We ran r²SCAN on C3S2Sc6 in C2/m, no. 12 and found that its states at the Fermi level per eV per atom of its element (Sc 3d) is 0.48, its states at the Fermi level per eV per atom of its element (C 2p) is 0.031 and its states at the Fermi level per eV per atom of its element (S 3p) is 0.026.